Computed values

HSE gives LiAgBiAsO6 (space group R3) an electron effective mass m* of 0.38 m_0.

GGA-PBEsol predicts that MgCdZnSe3 (space group Imm2) has an electron effective mass m* of 0.11 m_0.

r²SCAN predicts that Mg₂OS₃Sn (space group Cm, no. 8) has an electron effective mass m* of 0.28 m_0.

GGA-PBEsol gives Cs₂S₃SeSrZn₂ (space group Cm, no. 8) an electron effective mass m* of 0.27 m_0.

HSE predicts that zinc indium selenide (ZnIn₂Se₄) (space group P4̄2m, no. 111) has an electron effective mass m* of 0.15 m_0.

HSE predicts that AlAs₄Ga₄N (space group P1, no. 1) has an electron effective mass m* of 0.09 m_0.

GGA-PBEsol gives O₆PbSnTi₂ (space group I4mm, no. 107) (remark: doubtful) an electron effective mass m* of 0.93 m_0.

TASK gives Cd₃HgSeTe₃ (space group P3m1, no. 156) an electron effective mass m* of 0.09 m_0.

r²SCAN predicts that RbICl2 (space group P63/mmc) has an electron effective mass m* of 1.07 m_0.

r²SCAN gives GeO₈Zn₆ (space group Fm3̄m, no. 225) an electron effective mass m* of 0.25 m_0.

TASK gives LaPdSb (space group F4̄3m, no. 216) an electron effective mass m* of 0.52 m_0.

GGA-PBEsol predicts that Li₂S₄SiZn (space group Pmn2₁, no. 31) has an electron effective mass m* of 0.30 m_0.